{"compound": "TaNi2Se3", "space_group": "#11", "method": "HSE", "calculated Eg [eV]": 0.00}
{"compound": "Mg4GaGe3", "space_group": "#25", "method": "r²SCAN", "calculated Eg [eV]": 0.00}
{"compound": "BaFe2Cl8", "space_group": "#15", "method": "r2SCAN+U+rVV10", "calculated Eg [eV]": 2.77}
{"compound": "MgZr6Bi", "space_group": "#38", "method": "r²SCAN", "calculated Eg [eV]": 0.00}
{"compound": "LaMg4In2", "space_group": "#136", "method": "r²SCAN", "calculated Eg [eV]": 0.00}
{"compound": "Hf2Pd9Ag", "space_group": "P4/mmm", "method": "r²SCAN", "calculated Eg [eV]": 0.00}
{"compound": "Cs3Np3SnS8", "space_group": "#166", "method": "r2SCAN+rVV10", "calculated Eg [eV]": 0.00}
{"compound": "C10H8Cl2N2S2Sn", "space_group": "#15", "method": "HSE", "calculated Eg [eV]": 3.45}